{"formula": "atomic hydrogen incorporated interstitially just below the (100)-oriented Rh surface", "case": "weakest-bound H at 10.4 atoms/nm² (6/cell), most stable subsurface site at depth ≤ 2.15 Å, others still adsorbed", "xc": "rev-vdW-DF2", "remark": "this method missed its lab check on pure metals", "energy relative to H on the surface [eV]": 0.88}